Crystal & Symmetry & System & Method & Remark & Result \\
\hline
AlFeRuTa & #216 & Mn dopant on a Fe site (MnFe), 1 in every 8 substituted & GGA-PBEsol & doubtful & net magnetic moment of the simulation cell (spin only) 0.333 μ_B; maximum local spin moment 0.217 μ_B \\
Ni2FeTaO6 & R3 & P substituting for O (site 1 of 2), 1 in 24 & GGA-PBEsol & - & net magnetic moment of the simulation cell (spin only) 17 μ_B; maximum local spin moment 3.671 μ_B \\
Ni₃ZrGe₂ & #194 & - & HSE06 & - & near-Fermi-level density of states (DOS, window half-width ≈ 0.4 eV) 0.447 states/eV per atom \\
Ni₃Co₈Fe & #162 & - & r²SCAN & - & average volume per atom 10.8 Å^3/atom \\
Cu₃Ag₂Pd₄ & #12 & neutral H in an interstitial position (Hᵢ), supercell size: 36 atoms & rev-vdW-DF2 & - & near-Fermi-level density of states (DOS, window half-width ≈ 0.4 eV) 0.482 states/eV per atom \\
Al₃InN₄ & #6 & - & LDA & - & calculated largest gap near E_F 2.276 eV; calculated gap between the highest occupied and lowest unoccupied levels 2.276 eV \\
YRu2GeSi & - & (100) film, about 8 Å thick, with Co for the outermost Ru & GGA-PBEsol & - & near-Fermi-level density of states (DOS, window half-width ≈ 0.2 eV) 0.720 states/eV per atom; spin polarisation in the vicinity of the Fermi level -14.31 %; maximum local spin moment 0.796 μ_B \\
Ba₂NaO₆I & #139 & F dopant on an O site (FO), 1 in every 18 substituted & GGA-PBEsol & doubtful & calculated largest gap near E_F 1.407 eV \\
Sn₃Hf₂S₉Se & #8 & - & PET-MAD-S 1.6+D3(BJ) (machine-learned potential) & - & Voigt–Reuss–Hill shear modulus 21.58 GPa; Young's modulus E in the Hill approximation 53.93 GPa; Poisson's ratio from the Hill-averaged bulk and shear moduli 0.250 \\
ZnCd₄S₄Se & #8 & neutral Se-on-Cd antisite (SeCd) (site 3 of 4), 30-atom cell, μ_i = μ_i(pure element) & GGA-PBEsol & - & formation energy E_f 2.78 eV \\
SnBa₆GeO₂ & #225 & - & AM05 & - & Voigt–Reuss–Hill shear modulus 27.57 GPa; Young's modulus E in the Hill approximation 67.46 GPa; highest Γ-point phonon frequency of the simulation cell 308.0 cm⁻¹; Poisson's ratio from the Hill-averaged bulk and shear moduli 0.224; polycrystalline longitudinal sound velocity 3.739 km s⁻¹; speed of sound (shear waves, polycrystal) 2.231 km s⁻¹ \\
SiN2 & Pa-3 & Ag substituting for Si, 1 in 16 & LDA & - & net magnetic moment of the simulation cell (spin only) 1 μ_B; maximum local spin moment 0.241 μ_B \\